Calculated properties

cubic TiIrBe₂ (Fm-3m)
functional: DFT-PBE
magnetic moment per atom: 0.00 μB per atom